Al$_4$P$_3$As (#8), +3.6% (001) biaxial strain; PBE0@PBE; theoretical energy band gap 2.51 eV
Ga4TeSeS2 (R3m); PBE+D4; theoretical energy band gap 0.31 eV
ZnMgO$_2$ (#166), uniaxially strained by -1.6% along [1-100]; PBE; theoretical energy band gap 2.65 eV; vs observed: Mg0.5Zn0.5O (alloy): band gap 4.5 eV (film, metastable solid solution)
HfNbN2 (P-6m2), at 5 GPa; LDA; theoretical energy band gap 0.00 eV
NiCoSi$_2$ (#31), in the PtNiSi$_2$ lattice; PBEsol; theoretical energy band gap 0.00 eV
LaTaO4 (P-4m2); PBEsol; theoretical energy band gap 1.99 eV
Zn$_2$Hg$_2$BeTe$_5$ (#160); PBE (remark: doubtful: the gap is so narrow that the bands may be crossed or inverted); theoretical energy band gap 0.02 eV
Al$_2$GaB$_3$N$_6$ (#156); HSE03; theoretical energy band gap 4.69 eV
GaAlN$_2$ (#51); r2SCAN+rVV10; theoretical energy band gap 1.86 eV
Cu2InScO4 (P-3m1); HSE06; theoretical energy band gap 1.95 eV
Ge$_5$SiN$_8$ (#6), uniaxially strained by -1% along [001]; HSE06@PBE; theoretical energy band gap 3.79 eV
FeLaO$_3$ (#167), at 12 GPa; WC; theoretical energy band gap 0.00 eV